First-principles data

[PET-MAD-S 1.6 (machine-learned potential)] RaAgSH (space group P4/nmm) (remark: without LO-TO splitting): maximum zone-center phonon frequency (no LO-TO splitting) = 880 cm⁻¹
[r2SCAN+D3(BJ)] Mg₂KBO₃F₂ (space group R32, #155): calculated E_g^dir = 5.449 eV
[DFT-PBEsol] Al3In3P2As3Sb (space group Pmm2): calculated VBM–CBM gap = 0.49 eV
[HISS] C15 Ni₂Np: net spin moment = 1.35 μ_B/atom; vs measured: saturation moment per atom = 0.333 μB (cubic Laves phase (MgCu2 type), magnetization)
[SevenNet-l3i5 (machine-learned potential)] intermetallic Nb₄Mo₃Ni₂ (space group P3̄m1, #164), -0.75% uniaxial strain parallel to [11̄00]: strain energy per atom = 0.164 meV per atom, tension-positive uniaxial stress = -0.461 GPa
[DFT-HSE06] CdZnCs₄Sb₂H₂ (space group Pm, #6), -0.5% uniaxial strain parallel to [001]: calculated E_g^dir = 1.927 eV
[PBEsol+SOC] elemental iron (space group Fm3̄m, #225), +0.5% uniaxial strain parallel to [111]: calculated VBM–CBM gap = 0.00 eV; vs measured: unstrained Fe (phase not stated): band gap = 0 eV (a metal, no gap)
[DFT-HSE06] wurtzite zinc(II) selenide: calculated E_g^dir = 2.377 eV, directionally averaged hole effective mass (harmonic mean) = 0.315 m_e; vs measured: band gap = 2.8 eV (wurtzite); ZnSe (zincblende, F-43m): hole mass = 0.6 m_e
[AM05] strontium ruthenium platinum silicide (Sr₂RuPt₃Si₄) (space group P4̄m2, #115): cell volume per atom = 17.7 Å^3/atom
[DFT-r2SCAN] intermetallic BaSrMg₂In₆ (space group C222, #21), (001) in-plane biaxial strain of -1.5%: longest Ba–neighbour distance in the first coordination sphere = 3.922 angstrom, ε_zz (z normal to the (001) plane) = 1.008 %
[CHGNet 0.3.0+D3(BJ) (machine-learned potential)] strontium nickel platinum oxide (Sr₂NiPtO₆) (space group P3̄m1, #164): lowest zone-center optical phonon frequency (negative if imaginary) = -31.79 cm⁻¹
[HSE06+BSE] TiSHCl (space group R3m, #160): median optical transition energy = 4.257 eV